{"compound": "a-InGaZnO (In:Ga:Zn = 5:1:6)", "system": "O atom (bonded to 1 In and 3 Zn; 3.07 Å from the defect) (the lower in shift of 2 such) at an O vacancy (charge 0; the missing O was bonded to 4 Zn; nearest metals Zn at 1.5 Å, Zn at 1.6 Å, Zn at 1.7 Å, Zn at 2.9 Å and Zn at 3.2 Å)", "method": "r2SCAN", "remark": "not checked against measurements; a learned potential made the glass; with the core hole its sign may differ", "initial-state O 1s binding energy relative to the average for oxygen in the defect-free film [eV]": 0.06, "O 1s BE shift (initial state only, same atom, defective minus pristine) [eV]": -0.06}
{"compound": "TS1 for H3O⁺ acid hydrolysis of the Ge-Si bond in Ge(SiH3)3-SiH3, a SiGe cluster model, in water", "system": "3 further explicit waters, etchant at 1 mol/L, dissociative path; at this point: Ge-Si breaks and 2 H transfers", "method": "ωB97M-V/SMD//B3LYP-D4", "Wiberg bond index of the Ge–Si bond to the leaving group": 0.48, "partial charge on the central Ge from IAO population analysis [e]": -0.11, "leaving Si atom charge (IAO) [e]": 0.58}
{"compound": "interstitially incorporated Ga in amorphous Al3O3N", "system": "Fermi level at mid-gap", "method": "PBEsol on r2SCAN geometries", "remark": "not checked against measurements; a learned potential made the glass", "equilibrium charge state [e]": 1}
{"compound": "amorphous indium gallium oxide with an atomic In:Ga ratio of 1:5", "system": "O atom (bonded to 1 In and 2 Ga at 1.85 to 2.48 Å), defect-free, quenched sample 6", "method": "HSE06 on r2SCAN geometries", "remark": "such values missed their lab check; a learned potential made the glass", "C_Q (e²qQ/h) of ¹⁷O [MHz]": 4.68}